Computed values

Ge2SbAuTe5 (P3m1) / DFT (PBE) / minimum optical phonon frequency ω_min at the Γ point (imaginary modes negative) -40.35 cm⁻¹